r²SCAN predicts that Sc$_2$Ba$_3$S$_6$ [R$\bar{3}$c] has an energy of formation of -2.38 eV per atom.

optB86b-vdW gives BiTe$_2$ [P$\bar{3}$m1] an energy of formation of -0.09 eV per atom.

r²SCAN predicts that wolframite-type NbGaO$_4$ has an energy of formation of -2.57 eV per atom.

rev-vdW-DF2 gives Nb$_3$Bi$_2$Te$_5$ [I$\bar{4}$3m] an energy of formation of -0.33 eV per atom.

r²SCAN predicts that Sc2PdAu3 [P4mm] has an energy of formation of -0.88 eV per atom.

r²SCAN+rVV10 gives PtBiSe [P2$_1$3] an energy of formation of -0.39 eV per atom.

r²SCAN gives Ti2Nb3Co4CuGe5 [Pnma] an energy of formation of -0.46 eV per atom.

GGA-PBEsol predicts that V$_3$NbO [P4/mmm] has an energy of formation of -0.85 eV per atom.